{"compound": "HCHO* → HCO* + H* step on an Ru(0001) slab with 1.9 chd per nm² already adsorbed", "system": "1.59 nm² cell, chd: 1,3-cyclohexadiene", "method": "rev-vdW-DF2", "remark": "this method missed its lab check on clean surfaces' barriers; an adsorbed state may be short-lived", "reverse activation barrier from the separately adsorbed products [eV]": 0.42}
{"compound": "SiH2Cl2* dissociation into SiHCl2* and H* on Si-terminated Mo3Si(110) with 14.8 preadsorbed F atoms per nm²", "system": "simulation cell of 1.35 nm² in the surface plane", "method": "rev-vdW-DF2", "remark": "this method missed its lab check on clean surfaces' barriers; the surface itself rearranges; the layer rearranges into a higher form than its reference, and a lower one may exist; the layer rearranges into a lower form than its reference; the layer has a lower arrangement that the search missed; counts from the reactant's rearranged layer; may include a further rebuilding of the surface", "reverse activation barrier from the separately adsorbed products [eV]": 1.58}
{"compound": "bond-breaking step CH3CH2I* → CH2CH2I* + H* on fluorine-precovered molybdenum (110), 10.7 F nm⁻²", "system": "simulation cell of 1.12 nm² in the surface plane", "method": "r2SCAN+rVV10//rev-vdW-DF2", "remark": "the same calculation in rev-vdW-DF2 missed its lab check on clean surfaces' barriers; the layer rearranges into a higher form than its reference, and a lower one may exist; an adsorbed state may be short-lived; the layer has a lower arrangement that the search missed; the barrier may be too high, as the path starts above the reactants' lowest state", "reverse activation barrier from the separately adsorbed products [eV]": 1.06}
{"compound": "formation of HCO* and OH* from HCOOH* on rhodium (211) precovered with CH2CHCH2 at an areal density of 2.8 × 10¹⁴ cm⁻²", "system": "simulation cell of 1.07 nm² in the surface plane", "method": "rev-vdW-DF2", "remark": "this method missed its lab check on clean surfaces' barriers; an adsorbed state may be short-lived; the layer rearranges into a higher form than its reference, and a lower one may exist", "reverse activation barrier from the separately adsorbed products [eV]": 0.94}
{"compound": "Si2H6* → SiH3SiH2* + H* over RuSi(110) in the CsCl structure type, Ru/Si-terminated, carrying 3.1 PF3/nm²", "system": "simulation cell of 0.97 nm² in the surface plane", "method": "RPBE//rev-vdW-DF2", "remark": "an adsorbate has partly split", "reverse activation barrier from the separately adsorbed products [eV]": 0.88}
{"compound": "Cl loss from adsorbed CoCl2 to give CoCl* and Cl* on the Co/Si termination of CoSi(100) in the presence of preadsorbed Si (13.7 atoms nm⁻²)", "system": "simulation cell of 1.17 nm² in the surface plane", "method": "optB88-vdW//rev-vdW-DF2", "remark": "the same calculation in rev-vdW-DF2 missed its lab check on clean surfaces' barriers; the surface itself rearranges; the layer rearranges into a higher form than its reference, and a lower one may exist; the saddle has no imaginary mode on a rigid slab", "reverse activation barrier from the separately adsorbed products [eV]": 0.80}
{"compound": "the reaction CO2* → CO* + O* on Si-terminated tetragonal WSi2(112) precovered with 12.9 O per nm²", "system": "1.24 nm² cell", "method": "RPBE//rev-vdW-DF2", "remark": "the surface itself rearranges; the layer rearranges into a higher form than its reference, and a lower one may exist; may include a further rebuilding of the surface", "reverse activation barrier from the separately adsorbed products [eV]": 1.76, "ETS − E(gas-phase reactant) [eV]": 1.38, "change in transition-state energy from the clean surface, with both energies relative to the gas [eV]": 1.02}
{"compound": "reaction Si2H6* → 2 SiH3* on Ni/Si-terminated NiSi(111) precovered with 1.3 iPr-amd per nm²", "system": "1.54 nm² cell, iPr-amd: N,N'-diisopropylacetamidinate", "method": "rev-vdW-DF2", "remark": "this method missed its lab check on clean surfaces' barriers", "reverse activation barrier from the separately adsorbed products [eV]": 1.73}